Simulation summary

compound & symmetry & case & method & remark & lowest optical phonon at the zone centre (negative if imaginary) [cm⁻¹] \\
\hline
Y8AsPS4 & Amm2 & - & MACE-MPA-0 (machine-learned potential) & - & -68.77 \\
MoGeO4 & P-421m & - & MACE-MPA-0 (machine-learned potential) & - & 134.0 \\
Fe2CrMn & Fm-3m & - & MACE-MPA-0 (machine-learned potential) & - & 165.0 \\
UAg2Si2 & I4/mmm & - & PET-OMat-S (machine-learned potential) & - & 93.41 \\
MgCdZnSe3 & P63mc & - & MACE-MPA-0 (machine-learned potential) & - & 23.14 \\
C20H16Cl4Cu4N4 & P-1 & - & HSE06+D3(BJ) & - & 32.07 \\
PS3F & Pc & - & PET-MAD-S 1.6+D3(BJ) (machine-learned potential) & - & 22.43 \\
Rh3B2 & Imma & - & MACE-MPA-0 (machine-learned potential) & - & 81.88 \\
C2H6Cd & P21/c & pressurized to 4 GPa & PET-OMAD-S+D3(BJ) (machine-learned potential) & - & 34.02 \\
C51H33Cl3O4S4 & P1 & at 2 GPa & r²SCAN+D3(BJ) & doubtful: the cell isn't fully relaxed & 45.59 \\
Al3Ga3P2As4 & P3m1 & - & PET-MAD-S 1.6 (machine-learned potential) & - & 41.53 \\
NaAgF2 & Pmma & - & PBEsol & - & 74.37 \\
Li2Ba2PBi & P-6m2 & - & PET-OMat-S (machine-learned potential) & - & 56.88 \\
ordered In0.8Al0.2P0.2Sb0.8 & Imm2 & - & PET-OMAD-S (machine-learned potential) & - & 30.33 \\
ordered Hf3Zr0.5Ti0.5O & P4/mmm & - & SevenNet-l3i5 (machine-learned potential) & - & 47.49 \\
Nb3MoAl2B2 & P3m1 & - & PET-OMat-S (machine-learned potential) & - & 81.33 \\
Ti3Mg & Pm-3m & - & BLYP & - & 123.1 \\
C24H10F24N10Co2 & P-1 & - & r²SCAN+rVV10 & - & 30.47 \\
Be2Hf & P6/mmm & +2.25% uniaxial strain along [11-20] & r2SCAN & - & 371.5 \\
Cs2NaNbOH5 & I4mm & - & SevenNet-0 (machine-learned potential) & - & 44.33 \\
LaH2Cl & R-3m & - & PET-OMAD-S+D3(BJ) (machine-learned potential) & - & 57.06 \\
ordered In0.8Ga0.2As0.6P0.4 & Imm2 & - & MACE-MPA-0 (machine-learned potential) & - & 25.75 \\
Hf3Nb3Ir2 & Pmm2 & - & PET-OMat-S (machine-learned potential) & - & 68.57 \\
Ge8H19AlCl2N2 & P21 & - & rVV10 & - & 15.38 \\